Computed values

* non-crystalline Si$_{3}$N$_{4}$ with 4.3 surface NH$_{2}$ and 4.3 surface NH per square nanometer, reaction [C5HF6O2]* + Ru(tmm)(CO)3 → [C5HF6O2]Ru(tmm)(CO)2* + CO (Ru(tmm)(CO)3 = tricarbonyl(trimethylenemethane)ruthenium) at a full inhibitor layer of hexafluoroacetylacetone (enol) (bound by Hhfac + NH2* → C5HO2F6* + NH3; 1.7 per nm²), less one molecule per cell,, 10 Pa gas pressure, 1.16 nm² cell: transition-state theory on ωB97M-V//r2SCAN+rVV10 (remark: not checked against measurements; its edge-sharing tetrahedra may be unusually reactive; one patch of a glass that a learned potential made; the slab has a lower form; with estimated vibrations) log10 of the net rate per site in s⁻¹, ignoring competing reactions (150 °C) -13.5, log10 of the net rate per site in s⁻¹, ignoring competing reactions (250 °C) -11.1, log10 of the net rate per site in s⁻¹, ignoring competing reactions (350 °C) -9.4
* F_Rh defect 0.2 Å beneath the Al/Rh-terminated (110) surface of RhAl, fluorine relaxes away from the ideal site: BEEF-vdW on rescaled rev-vdW-DF2 geometries (remark: the same calculation in rev-vdW-DF2 missed its lab check on pure metals) substitution energy (F taken from gaseous HF minus ½ H2, Rh returned to solid Rh) 0.51 eV, segregation energy (from the like site 4.3 Å deep, negative if this site is favored) -2.72 eV